First-principles data

1. CCHCCHCHCC* → CHCCHCHCC* + C* on Ru(10-11): harmonic transition-state theory on r2SCAN+rVV10//rev-vdW-DF2 (remark: the same calculation in rev-vdW-DF2 missed its lab check on barriers) decadic logarithm of the forward rate coefficient in s⁻¹ at 200 °C 3.9, decadic logarithm of the forward rate coefficient in s⁻¹ at 300 °C 5.6, decadic logarithm of the forward rate coefficient in s⁻¹ at 400 °C 6.8, common logarithm of the rate constant of the back reaction in s⁻¹ per site, at 300 °C and unit coverages -1.8
2. the reaction H2* → 2 H* on Mo(110) precovered with 2.3 PhEt per nm², 1.75 nm² cell, PhEt: ethylbenzene: harmonic transition-state theory on r2SCAN+rVV10//rev-vdW-DF2 (remark: the same calculation in rev-vdW-DF2 missed its lab check on clean surfaces' barriers; it may split as it lands) decadic logarithm of the forward rate coefficient in s⁻¹ at 200 °C 12.4, decadic logarithm of the forward rate coefficient in s⁻¹ at 300 °C 12.5, decadic logarithm of the forward rate coefficient in s⁻¹ at 400 °C 12.6